Calculations on In2Al2BAs2P3 [Cm] with HSE06 hybrid DFT yield a calculated E_gap of 1.37 eV.
With r2SCAN meta-GGA, we obtain for a (110) slab of Sr4ZnIn [P4/mmm] (8.4 Å film) a calculated E_gap of 0.00 eV.
Calculations on layered perovskite K2NiF4 with r2SCAN meta-GGA (remark: not the ground state) yield a calculated E_gap of 2.55 eV.
Calculations on a (010) slab of Ni2GaS3 [Cc] (16.2 Å film) with HSE06 hybrid DFT yield a calculated E_gap of 0.00 eV.
With SCAN0, we obtain for SnHgSe2 [R3m] a calculated E_gap of 1.55 eV.
Calculations on AlGaTe5 [P1] with r²SCAN0 yield a calculated E_gap of 1.86 eV.
Calculations on the (11-20) surface of SnGe3 [R-3] (10.3 Å film) with HISS yield a calculated E_gap of 0.00 eV.
Calculations on a (10-10) slab of LuPdAl [P-62m] (18.6 Å film) with HSE06 hybrid DFT yield a calculated E_gap of 0.00 eV.